First-principles data

compound; space group; method; calculated direct band gap [eV]
K2Zn(CN)4; Fd-3m, cubic; PBEsol; 6.09